Simulation summary

Within optB88-vdW, the strontium copper bismuth antimonide Sr₂Cu₂BiSb [C2/m, monoclinic] (remark: doubtful: it includes the strain energy of another functional's geometry) is found to have a ΔH_f of -0.69 eV/atom.
Ta3Au [P4/mmm] was studied in PET-MAD-S 1.6 (machine-learned potential), where its ΔH_f equals -0.07 eV/atom.
Within DFT-LDA, TaSnSSe₃ [Pm, monoclinic] (remark: doubtful: it includes the strain energy of another functional's geometry) is found to have a ΔH_f of -0.60 eV/atom.
Within r2SCAN meta-GGA, Ca2MgWN4 [Pmn21] is found to have a ΔH_f of -1.18 eV/atom.
the barium palladium germanide BaPd₂Ge [P6₃/mmc, hexagonal] was studied in r2SCAN meta-GGA, where its ΔH_f equals -0.68 eV/atom.
the Fe-Co-Al compound Fe₄CoAl₂ [R3̄m, rhombohedral] was studied in DFT-LDA (remark: doubtful: it includes the strain energy of another functional's geometry), where its ΔH_f equals -0.31 eV/atom.
Within DFT (PBEsol), the indium gallium aluminum antimonide InGaAl₃Sb₅ [Imm2, orthorhombic] is found to have a ΔH_f of -0.10 eV/atom.
the Co-Pd-Ni compound Co₂PdNi₅ [R3m, rhombohedral] was studied in r2SCAN meta-GGA, where its ΔH_f equals 0.06 eV/atom.
the manganese mercury telluride MnHgTe₂ [R3̄m, rhombohedral] was studied in HSE06 hybrid DFT (remark: doubtful: it includes the strain energy of another functional's geometry), where its ΔH_f equals -0.20 eV/atom.
the sodium palladium thallium fluoride NaPdTl₂F₆ [I4/mmm, tetragonal] was studied in BEEF-vdW (remark: doubtful: it includes the strain energy of another functional's geometry), where its ΔH_f equals -1.91 eV/atom.
Within LAK, Nb5WGa2 [P-4m2] (remark: doubtful: it includes the strain energy of another functional's geometry) is found to have a ΔH_f of -0.14 eV/atom.
the hafnium rhodium carbide Hf₂Rh₆C [Fm3̄m, cubic] was studied in vdW-DF3-opt1 (remark: doubtful: it includes the strain energy of another functional's geometry), where its ΔH_f equals -0.76 eV/atom.
Pb₂HgSnTe₃Se [Pm, monoclinic] was studied in r2SCAN-L (remark: doubtful: it includes the strain energy of another functional's geometry), where its ΔH_f equals -0.35 eV/atom.
the Mn-Au-Ag compound MnAu₆Ag₂ [C2/m, monoclinic] was studied in HSE06 hybrid DFT (remark: doubtful: it includes the strain energy of another functional's geometry), where its ΔH_f equals -0.16 eV/atom.
the Sc-Ni-Zn compound Sc₂Ni₂Zn [Immm, orthorhombic] was studied in DFT (PBEsol), where its ΔH_f equals -0.51 eV/atom.
Within HSE06 hybrid DFT, Al4N2AsP [Cc] (remark: doubtful: it includes the strain energy of another functional's geometry) is found to have a ΔH_f of -0.78 eV/atom.
Within DFT (PBEsol), the thallium tantalum selenide TlTaSe₃ [Pnma, orthorhombic] is found to have a ΔH_f of -0.61 eV/atom.
the yttrium scandium nitride Y₂ScN₃ [Immm, orthorhombic] was studied in DFT-LDA (remark: doubtful: it includes the strain energy of another functional's geometry), where its ΔH_f equals -2.11 eV/atom.
Within HSE06 hybrid DFT, the chromium titanium hafnium nitride CrTiHfN₃ [P3m1, trigonal] (remark: not the ground state; doubtful: it includes the strain energy of another functional's geometry) is found to have a ΔH_f of -1.37 eV/atom.
OsSbTe [P2₁/c, monoclinic] was studied in DFT-LDA (remark: doubtful: it includes the strain energy of another functional's geometry), where its ΔH_f equals -0.12 eV/atom.
Zr3VMo2Ge4 [Amm2] was studied in r2SCAN meta-GGA, where its ΔH_f equals -0.56 eV/atom.
A sheet of CoTeBr [Pmmn] (1 layer) was studied in vdW-DF (remark: doubtful: it includes the strain energy of another functional's geometry), where its ΔH_f equals -0.15 eV/atom.
Within r2SCAN meta-GGA, the vanadium iron aluminum silicide VFe₄AlSi₂ [R3̄m, rhombohedral] (remark: doubtful) is found to have a ΔH_f of -0.38 eV/atom.
TaSnPt2Se8 [Pm] was studied in optPBE-vdW, where its ΔH_f equals -0.44 eV/atom.
the Sc-Nb-Zn compound Sc₂NbZn [P4/mmm, tetragonal] was studied in rVV10 (remark: doubtful: it includes the strain energy of another functional's geometry), where its ΔH_f equals -0.12 eV/atom.
Within PET-OMat-S (machine-learned potential), the scandium hafnium nitride ScHf₄N₄ [I4/m, tetragonal] is found to have a ΔH_f of -1.68 eV/atom.
Within HSE06 hybrid DFT, the Nb-Au compound Nb₈Au [I4/mmm, tetragonal] (remark: doubtful: it includes the strain energy of another functional's geometry) is found to have a ΔH_f of -0.07 eV/atom.
Within MACE-MPA-0 (machine-learned potential), Rb₂P₂MnS₆ [P2₁/c, monoclinic] is found to have a ΔH_f of -0.74 eV/atom.
Within PET-OMat-S (machine-learned potential), the hafnium zirconium molybdenum germanide HfZrMoGe₂ [Cmmm, orthorhombic] is found to have a ΔH_f of -0.64 eV/atom.
Within optB86b-vdW, the copper aluminum selenide CuAl₂Se₄ [I4̄2m, tetragonal] (remark: doubtful: it includes the strain energy of another functional's geometry) is found to have a ΔH_f of -0.63 eV/atom.
the Ru-Ir-Rh-Co compound Ru₂IrRhCo₃ [Pm, monoclinic] was studied in DFT (PBEsol), where its ΔH_f equals 0.10 eV/atom.
the cobalt platinum germanide CoPt₂Ge₄ [C2/m, monoclinic] was studied in r2SCAN+rVV10, where its ΔH_f equals -0.28 eV/atom.